Calculated properties

formula & space group & system & functional & remark & result \\
\hline
Y2Cu2O5 & C2/m & (010) surface, 3.9 Å film & MS-B86bl & doubtful: it includes the strain energy of another functional's geometry & surface energy per unit area 0.98 J/m² \\
Br₃CdTl (001) surface & Pnma & 22.8 Å thick film & r²SCAN+SOC & doubtful: it includes the strain energy of another functional's geometry & surface energy per unit area 0.10 J/m² \\
MoNb₅ & P4/mmm & Mn atom occupying a Nb lattice site (site 1 of 3), sublattice concentration 1/20 & OFR2 & doubtful: it includes the strain energy of another functional's geometry & substitutional energy 0.04 eV \\
Ag₃AsSe₄ & Pmn2₁ & - & DFT-PBEsol & - & V/N 24.2 Å³/atom \\
TaW3Se6Te2 & P-6m2 & Nb substituting for W (next to 3 Se and 3 Te), 1 in 9 & DFT-r2SCAN & doubtful: it includes the strain energy of another functional's geometry & substitutional energy -1.11 eV \\
NaGaSi & P63/mmc & (11-20) surface, 8.2 Å film & DFT-r2SCAN & - & mean nearest-neighbor separation 2.568 Å; height difference between the highest and lowest nuclei in the film 6.794 Å; shortest interatomic contact 2.271 Å \\
C₂HfN₂Ti₃ (110) surface & P4mm & 6.5 Å thick film & r²SCAN+SOC & - & electronic DOS in a window of about ±0.2 eV centered on the Fermi energy 0.287 states/eV per atom \\
CoMgO₃ (0001) surface & R3̄ & 9.0 Å thick film & DFT-HSE06 & - & maximum site-projected spin moment 1.040 μB \\